Simulation summary

The reaction BuSH → SBu* + H* (by S-H scission, opening one of the surface's Si-O bonds; BuSH = butanethiol) on Cl-covered α-cristobalite SiO2(101) (Cl coverage 4.9 nm⁻²) (in-plane cell area 1.63 nm²) was studied in optB88-vdW//r2SCAN+rVV10 (remark: not checked against measurements), where its final-state energy with products adsorbed, relative to reactants at infinite separation equals 0.88 eV.
the P_Al substitutional defect at the Al3Sc(111)/Ru(0001) coincidence-lattice interface (0.87 nm² of interface per solute atom, supercell with 3:13 surface cells, rotation angle 16.1°, in-plane strains in Ru of 2.7% and 2.7%) was studied in r2SCAN (remark: this method missed its lab check; an idealized interface, with no sites tried inside the Ru; the conductor would break within itself first), where its ΔW_sep per solute atom (Rice-Wang), solute on the Ru fracture surface, negative for embrittlement equals -0.71 eV and its W_sep(segregated) − W_sep(clean), solute on the Ru free surface equals -0.13 J m-2.
An oxygen-on-nitrogen antisite in Si2N2O (space group Cmc2_1) (charge -2, spin 1/2, about C1 symmetry, nucleus: O with 2 Si at 1.60 to 1.66 Å, 1.66 Å from the atom with the most spin) was studied in r2SCAN on HSE06 geometries (remark: this charge is never the stable one; in a test radical the isotropic part was over 25% off the all-electron value), where its a_iso(¹⁷O) equals -31.8 MHz and its anisotropic part b of the ¹⁷O hyperfine interaction (A∥ = a_iso + 2b) equals -4.32 MHz.
Within ωB97M-V//r2SCAN+rVV10 with a CCSD(T) cluster correction, the reaction C2H4(g) → C2H4* (addition to dangling bonds; one C atom bonds to the bare site) at a bare C atom at a step's edge on 4H-SiC(0001) with single-bilayer steps and hydrogen passivation everywhere but the reaction site (neighbouring C site occupied by H, cell area 2.62 nm²) (remark: r2SCAN+rVV10 missed its lab check on barriers) is found to have an activation barrier relative to the adsorbed state of 0.44 eV, a ΔE‡ measured from the infinitely separated reactants of 0.16 eV, a reverse barrier of 0.67 eV and a max(Ej − Ei) over all states i and later states j of the reaction path of 0.44 eV.
RuO4 adsorbed on bare Ge(100), with buckled dimers (p(2×2)) (coverage 0.78 per nm², intact) was studied in ωB97M-V//r2SCAN+rVV10 (remark: the same calculation in r2SCAN+rVV10 missed its lab check), where its adsorption energy E_ads (negative = exothermic) equals -5.02 eV.
Germanium replacing hafnium in hafnon (HfSiO4) (minimum-energy configuration at every charge state) was studied in HSE06 (remark: the supercell may bias an open shell's anisotropy; not checked against measurements), where its (+1/0) charge transition level above the VBM at -1.5% hydrostatic volume change equals 0.492 eV, its (+1/0) charge transition level above the VBM at +1.5% hydrostatic volume change equals 0.547 eV, its CTL (+1/0) referenced to the valence band edge, -2% in-plane biaxial strain on (001) equals 0.489 eV, its CTL (+1/0) referenced to the valence band edge, +2% in-plane biaxial strain on (001) equals 0.535 eV, its (+1/0) charge transition level above the VBM at -1% strain under uniaxial stress along [100], most favorable defect orientation equals 0.518 eV and its (+1/0) charge transition level above the VBM at +1% strain under uniaxial stress along [100], most favorable defect orientation equals 0.533 eV.
Within RPBE ΔSCF on r2SCAN+rVV10 geometries, a C atom (bonded to H, O and C, and to Ti of the surface) of intact adsorbed benzaldehyde on TiN(111), with a full layer of O in the places of the next N, and H on one O in three (coverage 1.08 per nm²) (remark: its lab check passed, but had no case like this; an idealized termination; a bond of the surface opens) is found to have a C 1s binding energy (referenced to the Fermi level, calibrated to one measured line) of 284.85 eV.
Within LAK on r2SCAN geometries, an O atom (bonded to 1 In and 3 Zn at 1.99 to 2.11 Å) in amorphous In-Zn oxide (In:Zn = 1:2) (defect-free, quenched sample 1) (remark: such values missed their lab check; a learned potential made the glass) is found to have a ¹⁷O quadrupolar coupling constant C_Q of 2.66 MHz.
a regular Si-Si bond with added 2 H near the interface of Si4O5N2 on Si(001) (at a depth of 1.0 Å in the Si from interface 1) was studied in HISS (remark: one site in one model; the same calculation in HSE06 missed its lab check), where its +2/0 trap level above the silicon valence band edge equals 0.12 eV.
ZB ZnO containing 25% sodium and 25% gallium (cation basis) (zero stress, one Zn24Na12Ga12O48 special quasirandom structure (SQS)) was studied in r2SCAN+rVV10, where its cell volume per cation equals 24.67 Å^3.
A Zn atom (bonded to 4 O; 2.99 Å from the defect) at interstitial H (charge +1; as a hydroxyl; nearest metals Zn at 2.4 Å, In at 2.6 Å, In at 2.7 Å, Zn at 2.9 Å and Zn at 3.0 Å) in a-InGaZnO4 cooled at a rate of 3 × 10¹² K/s was studied in r2SCAN (remark: such values missed their lab check; a learned potential made the glass), where its ⁶⁷Zn quadrupole coupling C_Q (eQV_zz/h) equals -8.2 MHz and its electric-field-gradient (EFG) asymmetry η equals 0.81.
A surface Al atom (bonded to 6 Ni and 3 Al, and to N of the adsorbate; 0.2 Å above the adsorbate-free surface's top heavy atom) beside intact adsorbed SiH3(NEt2) on clean (110) surface of NiAl (surface concentration Γ = 1.08 nm⁻²) was studied in PBEsol ΔSCF on r2SCAN+rVV10 geometries (remark: its lab check passed, but had no case like this), where its Al 2p3/2 binding energy shift relative to the substrate peak equals 0.44 eV.